Calculations on an O vacancy near the interface of nitrided SiO2 on 4H-SiC(11-20) (2.0 Å into the amorphous SiO2 from interface 1, at a site bonded to 2 Si) with TASK (remark: one site in one model; shallow levels aren't counted) yield a stable charge across the gap of 4H-SiC of 0.00 e.